DFT results

Q: What does r²SCAN give for copper containing dissolved rhenium?
A: The slope of the stacking-fault energy is -1.22 mJ/m² per at.%, the stacking-fault energy of the pure metal is 51.1 mJ/m² and the volume added per dissolved atom is 4.50 Å³.